[r2SCAN meta-GGA] MoCr2PtN (space group P4/mmm, #123): theoretical band gap with spin-orbit coupling = 0.00 eV
[r2SCAN+U] Li3MnSbO6 (space group C2): energy above hull = 46 meV/atom, density = 4.46 g/cm³, formation energy with spin-orbit coupling = -2.032 eV/atom